Y2MnFeO6 in No. 14 by PBE+U → largest local magnetic moment (spin contribution) 4.240 μ_B